Simulation summary

Calculations on the wet-etch step in which aqueous HF2⁻ breaks the Si-Sn bond of the SiGeSn cluster model SiH3-SnH3 (3 extra explicit H2O, [etchant] = 1 M, associative pathway) with ωB97M-V/SMD//B3LYP-D4 (remark: this method missed its lab check) yield a Gibbs energy of activation at 25 °C taken as the largest increase from the reactants or any preceding minimum of 59.9 kJ/mol, a decadic logarithm of the Eyring–Polanyi rate per bond in s⁻¹ at 25 °C with etchant at 1 mol dm⁻³ of 2.3 and a per-bond log_10(k_TST/L mol⁻¹ s⁻¹) at 25 °C in the dilute limit of 2.3.
Calculations on the aqueous oxidation of the Si-Ge bond of SiH-Ge at a corner of a ten-atom cage cut from silicon and capped with H, as on a (111) face, with Si elsewhere (a cluster model of SiGe) by H2O2 (3 further explicit waters, etchant at 1 mol/L, multistep oxidation) with r2SCAN-D4/SMD//B3LYP-D4 (remark: this method missed its lab check; ωB97M-V's barriers for Ge and SiGe are far above those from measured etch rates) yield a Gibbs energy of activation at 25 °C taken as the largest increase from the reactants or any preceding minimum of 90.7 kJ/mol and a decadic logarithm of the Eyring–Polanyi rate per bond in s⁻¹ at 25 °C with etchant at 1 mol dm⁻³ of -3.1.
Calculations on Ge–Si oxidation by HOCl(aq) in SiGe modeled as the Ge(SiH3)(OH)2-SiH3 cluster (3 additional explicit water molecules, 1 M etchant, stepwise oxidation, alternative to the lowest pathway found) with PBE0-D3(BJ)/SMD//B3LYP-D4 (remark: this method missed its lab check; ωB97M-V's barriers for Ge and SiGe are far above those from measured etch rates) yield a Gibbs energy of activation at 25 °C taken as the largest increase from the reactants or any preceding minimum of 66.9 kJ/mol.
With ωB97M-V/SMD//B3LYP-D4, we obtain for the aqueous cleavage of the Si-H bond of Si-H on the dimer of a nine-atom cage cut from Si(100) and capped with H (a cluster model of silicon) by HF2⁻ (3 further explicit waters, etchant at 1 mol/L, an alternative to the lowest path found, direct path with no adduct) (remark: this method missed its lab check) a Gibbs energy of activation at 25 °C taken as the largest increase from the reactants or any preceding minimum of 123.4 kJ/mol.
With PBE0-D3(BJ)/SMD//B3LYP-D4, we obtain for the aqueous cleavage of the Si-H bond of Si(SiH3)(PH2)(OH)-H (a cluster model of silicon with phosphorus) by OH⁻ (3 further explicit waters, etchant at 1 mol/L, associative path) (remark: this method missed its lab check) a Gibbs energy of activation at 25 °C taken as the largest increase from the reactants or any preceding minimum of 58.9 kJ/mol and a decadic logarithm of the Eyring–Polanyi rate per bond in s⁻¹ at 25 °C with etchant at 1 mol dm⁻³ of 2.5.
With r2SCAN-D4/SMD//B3LYP-D4, we obtain for Ga–N bond breaking mediated by two HF in the GaN model compound Ga(OH)2(H2O)-NHGa(OH)2(H2O) in water (with 3 extra waters treated explicitly, 1 mol L⁻¹ preassembled etchant, metal first coordinates the incoming group) (remark: this method missed its lab check; rough, as its top isn't a saddle; the metal has fewer neighbors than in many solids, so may react far more easily than its film; the metal may hold too few waters; ωB97M-V's barriers on metals are below measured ones; forms with a further bridge, which can be much lower, were left out) a Gibbs energy of activation at 25 °C taken as the largest increase from the reactants or any preceding minimum of 68.3 kJ/mol and a common logarithm of the transition-state theory (TST) rate per bond per second with 1 molar pre-associated etchant at 25 °C of 0.8.
Calculations on Ga–P oxidation by H2O2(aq) in GaP modeled as the Ga(OH)2(H2O)-PH2 cluster (3 additional explicit water molecules, 1 M etchant, stepwise oxidation, alternative to the lowest pathway found) with ωB97M-V/SMD//B3LYP-D4 (remark: this method missed its lab check; probably too high, as this functional overestimates saddles with a long O-O bond; the metal has fewer neighbors than in many solids, so may react far more easily than its film; the metal may hold too few waters; ωB97M-V's barriers on metals are below measured ones) yield a Gibbs energy of activation at 25 °C taken as the largest increase from the reactants or any preceding minimum of 122.1 kJ/mol.
Calculations on the aqueous cleavage of the Si-N bond of Si(NH2)3-NHSiH3 (a cluster model of silicon nitride) by H2F3⁻ (3 further explicit waters, etchant at 1 mol/L, associative path) with ωB97M-V/SMD//B3LYP-D4 (remark: this method missed its lab check; probably overstates the barrier, as another protonated group would leave first; ωB97M-V's Si-N barriers are far below those from measured etch rates) yield a Gibbs energy of activation at 25 °C taken as the largest increase from the reactants or any preceding minimum of 39.1 kJ/mol and a decadic logarithm of the Eyring–Polanyi rate per bond in s⁻¹ at 25 °C with etchant at 1 mol dm⁻³ of 6.0.
With LC-ωPBE-D3(BJ)/SMD//B3LYP-D4, we obtain for Si–Cl bond cleavage in SiH3-Cl by F⁻ in aqueous solution (3 extra explicit H2O, [etchant] = 1 M, associative pathway) (remark: this method missed its lab check; rough, as its top isn't a saddle) a Gibbs energy of activation at 25 °C taken as the largest increase from the reactants or any preceding minimum of 31.2 kJ/mol and a decadic logarithm of the Eyring–Polanyi rate per bond in s⁻¹ at 25 °C with etchant at 1 mol dm⁻³ of 7.3.
With PBE0-D3(BJ)/SMD//B3LYP-D4, we obtain for the aqueous cleavage of the Ge-H bond of GeH3-H by HF (3 further explicit waters, etchant at 1 mol/L, an alternative to the lowest path found, associative path) (remark: this method missed its lab check; ωB97M-V's barriers for Ge and SiGe are far above those from measured etch rates) a Gibbs energy of activation at 25 °C taken as the largest increase from the reactants or any preceding minimum of 145.5 kJ/mol.
With PBE0-D3(BJ)/SMD//B3LYP-D4, we obtain for the splitting of the silicon model compound SiH(SiH3)2-SiH3 at the Si-Si bond by the H2F3⁻ anion in water (3 extra explicit H2O, [etchant] = 1 M, associative pathway) (remark: this method missed its lab check) a Gibbs energy of activation at 25 °C taken as the largest increase from the reactants or any preceding minimum of 119.7 kJ/mol and a decadic logarithm of the Eyring–Polanyi rate per bond in s⁻¹ at 25 °C with etchant at 1 mol dm⁻³ of -8.2.
With r2SCAN-D4/SMD//B3LYP-D4, we obtain for the aqueous cleavage of the Ge-O bond of Ge(GeH3)3-OH (a cluster model of germanium) by H2O2 (keeping its O-O bond) (3 additional explicit H₂O, etchant at 1 mol L⁻¹, alternative pathway (direct, no adduct) rather than the lowest found) (remark: this method missed its lab check) a Gibbs energy of activation at 25 °C taken as the largest increase from the reactants or any preceding minimum of 93.7 kJ/mol.
With PBE0-D3(BJ)/SMD//B3LYP-D4, we obtain for the aqueous cleavage of the As-O bond of As(OH)2-OAs(OH)2 (a cluster model of the native oxide of a III-V compound of As) by acid hydrolysis with H3O⁺ (3 extra explicit H2O, [etchant] = 1 M, associative pathway) (remark: this method missed its lab check; probably too high, as the hydronium must stay beside the bond) a Gibbs energy of activation at 25 °C taken as the largest increase from the reactants or any preceding minimum of 59.0 kJ/mol and a decadic logarithm of the Eyring–Polanyi rate per bond in s⁻¹ at 25 °C with etchant at 1 mol dm⁻³ of 2.5.
Calculations on the reaction in which HF2⁻ cleaves the Zr–N bond of Zr(OH)3-NHZr(OH)3, a model fragment of an oxidised zirconium nitride surface, in an aqueous medium (3 additional explicit H₂O, etchant at 1 mol L⁻¹, path starting with binding of the new group at the metal center) with ωB97M-V/C-PCM//B3LYP-D4 (remark: this method missed its lab check; rough, as its top isn't a saddle; the metal has fewer neighbors than in many solids, so may react far more easily than its film; the metal may hold too few waters; ωB97M-V's barriers on metals are below measured ones; forms with a further bridge, which can be much lower, were left out) yield a Gibbs energy of activation at 25 °C taken as the largest increase from the reactants or any preceding minimum of 90.6 kJ/mol and a decadic logarithm of the Eyring–Polanyi rate per bond in s⁻¹ at 25 °C with etchant at 1 mol dm⁻³ of -3.1.
With r2SCAN-D4/SMD//B3LYP-D4, we obtain for the splitting of the Zr–N bond of Zr(OH)3-NH2 (a molecular model of the oxidised surface of zirconium nitride) on reaction with H3PO4 in water (3 further explicit waters, etchant at 1 mol/L, a second alternative to the lowest path found, a path on which the metal first binds the new group) (remark: this method missed its lab check; rough, as a constrained structure stands in for a saddle; the metal has fewer neighbors than in many solids, so may react far more easily than its film; the metal may hold too few waters; ωB97M-V's barriers on metals are below measured ones) a Gibbs energy of activation at 25 °C taken as the largest increase from the reactants or any preceding minimum of 64.8 kJ/mol.
Calculations on the breaking of the Zr-O bond in a cluster model of ZrO2, Zr(OH)3-OZr(OH)3, on reaction with F⁻ in the aqueous phase (3 additional explicit H₂O, etchant at 1 mol L⁻¹, path starting with binding of the new group at the metal center) with ωB97M-V/C-PCM//B3LYP-D4 (remark: this method missed its lab check; the metal has fewer neighbors than in many solids, so may react far more easily than its film; the metal may hold too few waters; ωB97M-V's barriers on metals are below measured ones; forms with a further bridge, which can be much lower, were left out) yield an effective activation Gibbs energy at 25 °C (maximum rise above the lowest preceding minimum, reactants and off-path minima included) of 62.2 kJ/mol and a decadic logarithm of the Eyring–Polanyi rate per bond in s⁻¹ at 25 °C with etchant at 1 mol dm⁻³ of 1.9.
Calculations on the cleavage of the Si–H bond in the Si(GeH3)2F–H cluster model of SiGe by HF2⁻ in aqueous solution (3 extra explicit H2O, [etchant] = 1 M, associative pathway) with LC-ωPBE-D3(BJ)/SMD//B3LYP-D4 (remark: this method missed its lab check; B3LYP-D4 and ωB97M-V disagree, so the saddle may be misplaced) yield a Gibbs energy of activation at 25 °C taken as the largest increase from the reactants or any preceding minimum of 75.3 kJ/mol and a decadic logarithm of the Eyring–Polanyi rate per bond in s⁻¹ at 25 °C with etchant at 1 mol dm⁻³ of -0.4.
With r2SCAN-D4/SMD//B3LYP-D4, we obtain for the aqueous cleavage of the Si-O bond of Si(OH)-O at a corner of the prism Si6O9, on the edge between its two triangles, whose other corners bear H (a cluster model of SiO2) by HF with H3O⁺ (3 further explicit waters, etchant at 1 mol/L, its parts already together, associative path) (remark: this method missed its lab check) a Gibbs energy of activation at 25 °C taken as the largest increase from the reactants or any preceding minimum of 67.2 kJ/mol and a common logarithm of the transition-state theory (TST) rate per bond per second with 1 molar pre-associated etchant at 25 °C of 1.0.
With ωB97M-V/C-PCM//B3LYP-D4, we obtain for the aqueous cleavage of the Si-N bond of Si(NHSiH3)2F-NHSiH3 (a cluster model of silicon nitride) by H2SO4 (3 further explicit waters, etchant at 1 mol/L, its parts already together, a second alternative to the lowest path found, associative path) (remark: this method missed its lab check; rough, as a constrained structure stands in for a saddle; ωB97M-V's Si-N barriers are far below those from measured etch rates) a Gibbs energy of activation at 25 °C taken as the largest increase from the reactants or any preceding minimum of 45.7 kJ/mol.
Calculations on hydrolytic Si–N scission by H3O⁺(aq) in SiH3-NHSiH3 (H-rich nitride/polysilazane cluster model) (associative alternative to the lowest reaction path identified, at 1 M etchant with 3 more explicit waters) with r2SCAN-D4/SMD//B3LYP-D4 (remark: this method missed its lab check; rough, as a constrained structure stands in for a saddle; ωB97M-V's Si-N barriers are far below those from measured etch rates) yield a Gibbs energy of activation at 25 °C taken as the largest increase from the reactants or any preceding minimum of 42.2 kJ/mol.
Calculations on the aqueous cleavage of the Si-H bond of Si(SiH3)(NH2)(OH)-H (a cluster model of silicon with nitrogen) by HF2⁻ (3 further explicit waters, etchant at 1 mol/L, associative path) with LC-ωPBE-D3(BJ)/SMD//B3LYP-D4 (remark: this method missed its lab check; probably overstates the barrier, as another protonated group would leave first) yield a Gibbs energy of activation at 25 °C taken as the largest increase from the reactants or any preceding minimum of 74.7 kJ/mol and a decadic logarithm of the Eyring–Polanyi rate per bond in s⁻¹ at 25 °C with etchant at 1 mol dm⁻³ of -0.3.
With ωB97M-V/SMD//B3LYP-D4, we obtain for the GeH(GeH3)2-SiH3 + HO2⁻ reaction in aqueous solution (Ge–Si bond oxidation, SiGe cluster model) (3 additional explicit water molecules, 1 M etchant, stepwise oxidation, alternative to the lowest pathway found) (remark: this method missed its lab check; ωB97M-V's barriers for Ge and SiGe are far above those from measured etch rates) a Gibbs energy of activation at 25 °C taken as the largest increase from the reactants or any preceding minimum of 50.7 kJ/mol.
With LC-ωPBE-D3(BJ)/SMD//B3LYP-D4, we obtain for the Si–N bond-breaking reaction between HF2⁻ and a cluster mimicking silicon nitride (Si(NHSiH3)(NH2)2-NH2) under aqueous conditions (3 extra explicit H2O, [etchant] = 1 M, associative pathway) (remark: this method missed its lab check; ωB97M-V's Si-N barriers are far below those from measured etch rates) a Gibbs energy of activation at 25 °C taken as the largest increase from the reactants or any preceding minimum of 30.3 kJ/mol and a decadic logarithm of the Eyring–Polanyi rate per bond in s⁻¹ at 25 °C with etchant at 1 mol dm⁻³ of 7.5.
Calculations on the aqueous cleavage of the Si-N bond of Si(NH2)2(OH)-NHSiH3 (a cluster model of silicon nitride) by water (helped by NH4⁺) (associative alternative to the lowest reaction path identified, at 1 M etchant with 3 more explicit waters) with r2SCAN-D4/SMD//B3LYP-D4 (remark: this method missed its lab check; a structure keeps a stray imaginary mode; ωB97M-V's Si-N barriers are far below those from measured etch rates) yield a Gibbs energy of activation at 25 °C taken as the largest increase from the reactants or any preceding minimum of 41.5 kJ/mol.